CoCr2O6 [P42/mnm, #136] by r2SCAN+U → net magnetization 0.3 μ_B/atom
BaAuIn2 [Cmcm, #63] by r2SCAN → net magnetization 0.0 μ_B/atom
P2SeS2 [Cm, #8] by r2SCAN → net magnetization 0.0 μ_B/atom
Ba3Ho2O6 [Cmcm, #63] by HSE06 (remark: 4f moments left out) → net magnetization 0.0 μ_B/atom
Cs9Mn5F24 [P4/mmm, #123] by r2SCAN+U (remark: the magnetic order is undecided) → net magnetization 0.1 μ_B/atom
PbO [R3m, #160] by optB86b-vdW → net magnetization 0.0 μ_B/atom
Li2SnO3 [C2/m, #12] by PBE → net magnetization 0.0 μ_B/atom
Ca2HfO4 [Pbam, #55] by r2SCAN+rVV10 → net magnetization 0.0 μ_B/atom
FeSeI [I212121, #24] by r2SCAN → net magnetization 0.0 μ_B/atom
CuNiMn6O12 [P1, #1] by r2SCAN → net magnetization 0.0 μ_B/atom
Na3Sc4Ti2O8 [R-3m, #166] by r2SCAN → net magnetization 0.0 μ_B/atom
FeCo2H2 [P63/mmc] by PBE → net magnetization 1.0 μ_B/atom